Calculated properties

With BEEF-vdW on rev-vdW-DF2 geometries, we obtain for an ordered monolayer of the carboxylic acid C13H23F3O2 (R-COOH → RCOO* + H*, R = 12,12,12-trifluorododecyl, H* on a surface anion) on bare rutile SnO$_{2}$(110) (Γ = 2.33 molecules nm⁻², 1/cell) (remark: this kind of calculation missed its lab check; sensitive to the slab's thickness; such changes were mostly too negative) a change in work function after coating, taken as the vacuum-level step with band bending neglected of -1.00 eV.